ordered Sc₀.₅Al₀.₅N, (112̄0)-oriented film, about 8 Å thick ({110} on the underlying cubic axes), with Ga for the outermost Al | DFT-PBEsol | E_vac − E_CBM 3.25 eV
Sc4SSe3Te2, sheet | DFT (r2SCAN) | E_vac − E_CBM 5.06 eV
rhombohedral Bi₂SSe₂ (R3̄m, no. 166), nanosheet, 2 layers | PBE+D3(BJ) | E_vac − E_CBM 5.06 eV
lonsdaleite Ge, (112̄0) face, 8.0 Å film, hydrogen-capped | hybrid DFT (HSE06) | E_vac − E_CBM 2.97 eV
rhombohedral ScGaZnO₄ (scandium gallium zinc oxide) (R3m, no. 160), (112̄0) face, 8.2 Å film | DFT-PBEsol | E_vac − E_CBM 3.40 eV
rhombohedral ordered AlP₀.₅As₀.₅ (R3m, no. 160), (112̄0) face, 7.9 Å film | DFT (r2SCAN) | E_vac − E_CBM 4.29 eV
tetragonal SnMg₂SiN₄ (I4̄, no. 82), (100) face, 9.4 Å film | r2SCAN+D3(BJ) | E_vac − E_CBM 5.15 eV
GaAlN2 (Cm), (010) surface, 6.3 Å film | HSE06@PBE | E_vac − E_CBM 3.17 eV
Pt₃HfS₃Se₅, nanosheet | WC (remark: doubtful) | E_vac − E_CBM 4.81 eV
Si₂N₂O, (110)-oriented film, about 9 Å thick, with As for the outermost N | DFT (LDA) | E_vac − E_CBM 4.70 eV
PbBr2 (Cmce), sheet, 2 layers | DFT (LDA) | E_vac − E_CBM 4.49 eV
SiO₂, (0001)-oriented film, about 9 Å thick, with Se for the outermost O | DFT-PBEsol | E_vac − E_CBM 4.09 eV